First-principles data

Task: estimate the r²SCAN+rVV10 result for Zr2SBr2 in R-3m.
Answer: V/N 23.1 Å3/atom

Q: What does r²SCAN+rVV10 give for As2 Li2 Sr1 in P2₁/m, monoclinic?
A: The formation energy is -0.95 eV atom⁻¹.

Task: estimate the DFT-r2SCAN result for Rb2MgH4 in Pnma.
Answer: V/N 20.4 Å3/atom

Task: estimate the DFT-r2SCAN result for Ba3 Hf1 Nb2 O9 in P3̄m1, trigonal.
Answer: formation energy -3.27 eV atom⁻¹

Q: What does DFT-HSE06 give for I3 K2 Na5 O2 in I4/mmm, tetragonal?
A: The calculated lowest direct bandgap is 3.35 eV.

Task: estimate the DFT-r2SCAN result for Ag4 Gd1 Mg5 in C2/m, monoclinic (remark: the magnetic order is undecided).
Answer: magnetic moment per atom 0.00 μB per atom

Q: What does r²SCAN+D4 give for CN2S2Br2 in P21/m?
A: The ρ is 2.90 g/cc and the energy above the lowest-energy combination of other phases is 273 meV per atom.

Task: estimate the DFT-r2SCAN result for Al1 Pd1 Sc1 in Pnma, orthorhombic.
Answer: G-modulus 30.8 GPa and Young's modulus E 85 GPa

Q: What does r²SCAN+rVV10 give for K2OsI6 in P21/c?
A: The calculated lowest direct bandgap is 0.38 eV.

Task: estimate the DFT-r2SCAN result for Al1 Ir1 Th1 in P6̄2m, hexagonal.
Answer: V/N 20.6 Å3/atom

Q: What does DFT-PBE give for B3 Be3 Cu4 S10 in C2, monoclinic?
A: The G-modulus is 54 GPa and the Young's modulus E is 137 GPa.

Task: estimate the DFT-HSE06 result for Li4LuO2F3 in R3m.
Answer: formation energy -3.00 eV atom⁻¹